Q: What does rev-vdW-DF2 give for Pt2SSe2Te [P3m1, trigonal] (remark: doubtful)?
A: The N(E) within ~0.4 eV of EF is 0.278 states/eV per atom.

Q: What does r2SCAN meta-GGA give for the (0001) S4V3 surface [P6_3/m, hexagonal] (8.0-Å-thick slab)?
A: The avg. NN distance rNN is 2.270 Å, the geometric slab thickness excluding atomic radii is 7.170 Å and the smallest interatomic separation is 2.169 Å.

Q: What does DFT (PBEsol) give for the (11-20) surface of CdHgSSe [R3m] (4.2 Å film)?
A: The avg. NN distance rNN is 2.489 Å, the geometric slab thickness excluding atomic radii is 2.694 Å and the smallest interatomic separation is 2.451 Å.

Q: What does HSE06@PBE give for AlKO4Si [P31c, trigonal]?
A: The calculated largest energy gap near the Fermi level is 6.359 eV and the calculated gap between the highest occupied and lowest unoccupied levels is 6.359 eV.

In the lab, bulk HfO2 (phase not stated) shows a band gap of 5.68 eV (approximate value).
Task: estimate the revPBE result for the (100) HfO2 surface [P4_2/nmc, tetragonal] (7.2-Å-thick slab).
Answer: calculated bandgap 3.8 eV

Task: estimate the HSE06@PBE result for the (001) surface of reidite (O4SiZr) (5.2-Å-thick slab).
Answer: E_vac − E_VBM 8.7 eV

Task: estimate the PET-OMat-S (machine-learned potential) result for the (100) AlBiNi2 surface [Pmn2_1, orthorhombic] (7.9-Å-thick slab).
Answer: specific surface energy 1.1 J/m²

Task: estimate the PET-OMat-S (machine-learned potential) result for Ga2Pt9Sn [P-3m1, trigonal].
Answer: polycrystalline transverse sound velocity 1.850 km s⁻¹ and elastic Debye temperature θD 247.3 K

Task: estimate the DFT (PBE) result for the (111) LuMg3 surface [Pm-3m, cubic] (13.0-Å-thick slab) (remark: doubtful: it includes the strain energy of another functional's geometry).
Answer: specific surface energy 0.9 J/m²

Q: What does DFT (PBEsol) give for the (11-20) Cd2HgSeTe2 surface [P3m1, trigonal] (6.7-Å-thick slab)?
A: The specific surface energy is 0.3 J/m².

Q: What does AM05 give for an In_Ge center in GeHfO4 [Cmmm, orthorhombic] (1 in every 4 substituted)?
A: The calculated largest energy gap near the Fermi level is 1.966 eV and the calculated gap between the highest occupied and lowest unoccupied levels is 0.000 eV.

Task: estimate the MACE-MPA-0 (machine-learned potential) result for a neutral v_O center in calcite CCaO3 (relative to the pure elements, supercell of 40 atoms).
Answer: E_f 5.4 eV